Calculated properties

## c-silicon, aluminum-vacancy complex (AlSi–VSi), charge 0, spin 1/2, about C2h symmetry, nucleus: Si with 4 Si at 2.35 to 2.36 Å, 3.96 Å from the atom with the most spin, mean of 4 alike
hybrid DFT (HSE06) results
remark: sensitive to the k-mesh; the isotropic part lacks core polarization
²⁹Si isotropic hyperfine coupling constant: -8.11 MHz
²⁹Si anisotropic hyperfine parameter b (with A∥ = a + 2b): -3.01 MHz